Formula & Space group & Case & observed & Theory & Remark & Result \\
\hline
Mn$_2$Pb$_2$SnO$_8$ & C2, No. 5 & - & - & PBE+U & - & a 9.322 Å; unit cell dimension b 6.452 Å; c-axis length 7.563 Å; cell angle beta (conventional cell) 108.3 deg \\
SiGe$_7$ & P-43m, No. 215 & - & - & LDA & - & Voigt–Reuss–Hill shear modulus 57.55 GPa; E$_{Hill}$ 138.2 GPa; C$_{11}$ 134.7 GPa; C$_{12}$ 48.13 GPa; C$_{44}$ 69.64 GPa \\
In4PAs3 & Pmm2 & - & - & GFN1-xTB (tight binding) & - & mean atomic volume 27.7 Å³ per atom \\
Al$_7$PAs$_6$ & R3m, No. 160 & +2.4% uniaxial deformation along [0001] & - & PET-OMat-S (machine-learned potential) & - & mean atomic volume 23.5 Å³ per atom \\
La$_4$BiSb & Fmm2, No. 42 & - & - & SevenNet-l3i5 (machine-learned potential) & - & mean atomic volume 33.7 Å³ per atom \\
CdZnSSe & Pmm2, No. 25 & under an applied pressure of 1.5 GPa & - & PBEsol & - & m$_h$* (harmonic average over directions) 0.242 m_e \\
zirconium(IV) selenide & P4$_2$/nmc, No. 137 & - & - & SevenNet-l3i5 (machine-learned potential) & without LO-TO splitting & highest optical phonon frequency at Γ 218 cm⁻¹ \\
NbTa5IrPt & Pmm2 & +1% biaxial strain in the (100) plane & - & PBE & - & calculated energy gap 0.00 eV \\
Ga$_2$BAs$_3$ & P3m1, No. 156 & +2.4% equibiaxial strain in (10-10) & - & PET-MAD-S 1.6 (machine-learned potential) & - & mean atomic volume 20.3 Å³ per atom \\
Pb$_2$SSe & - & freestanding sheet, in-plane uniaxial ε = -1%, ⊥ shortest lattice translation & - & PET-OMat-S (machine-learned potential) & - & wavenumber of the lowest-lying optical phonon at the Brillouin zone centre (negative if imaginary) 24.19 cm⁻¹ \\
rutile VO2 & P42/mnm & spins ferromagnetic & VO2 (C4 (rutile type), P42/mnm): density 4.65 g/cm³; VO2 (rutile, P42/mnm): a = 4.54 Å (X-ray diffraction) & PBE & - & a 4.586 Å; c-axis length 2.840 Å; calculated density 4.612 g/cm3; mean distance to the closest neighbouring atom 1.923 Å \\
cubic nickel monoxide & - & - & formation enthalpy -244.35 kJ/mol (298 K) & r2SCAN+rVV10 & not the ground state; doubtful: it includes the strain energy of another functional's geometry & formation enthalpy -1.11 eV per atom \\
fluorite-type nickel disilicide & - & - & formation enthalpy -94.5 kJ/mol (298 K) & MACE-MPA-0 (machine-learned potential) & - & formation enthalpy -0.35 eV per atom \\
K$_6$TaNbO$_{16}$ & C2, No. 5 & -3% equibiaxial strain in (001) & - & HSE06@PBE & - & calculated direct gap E$_g$,dir 5.357 eV \\
Na6ZnSn2 & C2/m & - & - & PBE & - & electronic density of states near the Fermi level (within about 0.2 eV) 0.121 states/eV per atom \\
NaLi$_3$Ta$_2$Nb$_2$O$_{12}$ & Cm, No. 8 & +1.5% equibiaxial strain in (001) & - & PBE & - & mean atomic volume 15.3 Å³ per atom \\